Computed values

r2SCAN+rVV10 on rescaled r2SCAN geometries run on TaB2 (P6/mmm), Cl bound to the B vacancy, Cl coordinated by 1 B (remark: not checked against measurements; the real crystal is probably full of vacancies, unlike this ideal one; the small cell strains the interstitial, raising its energy) finished: binding energy of interstitial chlorine to the vacancy excluding ZPE (positive for attraction) = 2.45 eV, trapping energy of interstitial chlorine at the vacancy (positive if trapping is favourable, including r2SCAN zero-point energy) = 2.48 eV
r2SCAN+rVV10 on rescaled r2SCAN geometries run on TiC (Fm-3m), Cl bound to the Ti vacancy, Cl adjacent to 5 Ti and 6 C, with off-site displacement of host C (remark: not checked against measurements; the lowest interstitial has a host atom off its site, which may take a high barrier to reach; the lone vacancy reconstructs, with host C displaced off the lattice sites) finished: binding energy of interstitial chlorine to the vacancy excluding ZPE (positive for attraction) = 4.38 eV, trapping energy of interstitial chlorine at the vacancy (positive if trapping is favourable, including r2SCAN zero-point energy) = 4.37 eV